First-principles data

r2SCAN run on Pca2₁ Hf₀.₅Zr₀.₅O₂ with 12.5% Ti on the cation sites, stress-free, one quasi-random Hf14Zr14Ti4O64 cell, lowest unconstrained path found for polarization reversal in 32 formula units (remark: not checked against measurements; may be too low; the saddle is unconfirmed) finished: polarization reversal barrier = 23.6 meV per formula unit
r2SCAN+rVV10 run on Ba-substituted polar orthorhombic HfO₂ with Ba on 3.12% of cation sites and 1.56% of the O sites vacant to compensate it, (111) film at -2% biaxial strain, one quasi-random Hf31BaO63 cell, uniform polarization reversal with oxygen crossing the cation planes, through Pbcm (remark: not checked against measurements) finished: polarization reversal barrier = 138.5 meV per formula unit, total energy change on polarization reversal with the dopant configuration frozen = -5.8 meV per formula unit, switched charge density along c divided by two (P_s) = 62.5 μC/cm2, projection of the spontaneous electric polarisation onto the film normal = 37.2 μC/cm2
r2SCAN+rVV10 run on orthorhombic Pca2_1 ZrO₂ with Al and Gd on 3.12% and 3.12% of the cation sites and compensating V_O on 1.56% of the O sites, stress-free, one quasi-random Zr30AlGdO63 cell, uniform polarization reversal with the polar and spacer layers swapping roles (remark: not checked against measurements) finished: polarization reversal barrier = 25.7 meV per formula unit, total energy change on polarization reversal with the dopant configuration frozen = 21.8 meV per formula unit, switched charge density along c divided by two (P_s) = 44.1 μC/cm2
r2SCAN+rVV10 run on gallium-doped wurtzite Al₀.₆₇Sc₀.₃₃N (16.7% of cation sites), (0001) film at +2% biaxial strain, one quasi-random Al24Sc16Ga8N48 cell, lowest unconstrained path found for polarization reversal in 48 formula units (remark: not checked against measurements) finished: polarization reversal barrier = 62.4 meV per formula unit
LDA run on boron-doped wurtzite AlN (8.33% of cation sites), (0001) film at 0% biaxial strain, one quasi-random Al44B4N48 cell, lowest unconstrained path found for polarization reversal in 48 formula units (remark: not checked against measurements) finished: polarization reversal barrier = 87.8 meV per formula unit
LDA run on Mg-substituted polar orthorhombic ZrO₂ with Mg on 3.12% of cation sites and 1.56% of the O sites vacant to compensate it, (001) film at +1% biaxial strain, one quasi-random Zr31MgO63 cell, uniform polarization reversal with oxygen crossing the cation planes, through Pbcm (remark: not checked against measurements) finished: polarization reversal barrier = 126.6 meV per formula unit, total energy change on polarization reversal with the dopant configuration frozen = 0.0 meV per formula unit, switched charge density along c divided by two (P_s) = 65.9 μC/cm2
HSE06 on r2SCAN+rVV10 geometries run on polar orthorhombic (Pca21) ZrO2 with Sr on 3.12% of the cation sites and compensating vacancies on 1.56% of the O sites, (001) film at -2% biaxial strain, one quasi-random Zr31SrO63 cell, uniform polarization reversal with oxygen crossing the cation planes, through Pbcm (remark: not checked against measurements) finished: polarization reversal barrier = 140.8 meV per formula unit
HSE06 on r2SCAN+rVV10 geometries run on polar o-ZrO₂ co-doped on the cation sublattice with La (6.25%) and Nb (6.25%), stress-free, one quasi-random Zr28La2Nb2O64 cell, uniform polarization reversal through the tetragonal structure (remark: not checked against measurements; probably an upper bound) finished: polarization reversal barrier = 20.6 meV per formula unit